Computed values

* orthorhombic La3Ca3Ge4 (Amm2, no. 38): r²SCAN intensity reflection coefficient at 450 nm 48 %, intensity reflection coefficient at 550 nm 48 %, intensity reflection coefficient at 633 nm 48 %, intensity reflection coefficient at 650 nm 47 %
* RbZnBr3 (Cmc21): r²SCAN+rVV10 shortest Zn–Br distance 2.37 Å, shortest Rb–Br distance 3.56 Å
* orthorhombic InZnCu6 (Pmm2, no. 25): r²SCAN formation energy -0.03 eV/atom
* monoclinic Ni2Zr3Hf2 (C2/m, no. 12): r²SCAN electronic density of states N(E_F) with SO coupling 0.95 per eV per atom, SOC-corrected cohesive energy 5.66 eV/atom
* rhombohedral Zn12Cu5Sc2 (R-3m, no. 166): r²SCAN ρλ product along the least favorable axis 17.1 ×10⁻¹⁶ Ω m²
* Tl2MnOsO6 (Fm-3m): HSE maximum magnitude of the atomic-sphere moment μ(Mn) 4.26 μB
* Rb3NdAc2Te6 (C2/m): r²SCAN+rVV10 shifted to the HSE06 gap refractive index at 589 nm normal to the ab plane 2.46, refractive index for 589 nm light polarised parallel to the b-axis 2.67, refractive index along the a axis at 589 nm 2.67
* Ca5AgCl12 (C2/m): r²SCAN+rVV10 average Bader volume per Ag atom 17.1 Å3, average Bader volume per Ca atom 13.2 Å3, average Bader volume per Cl atom 33.0 Å3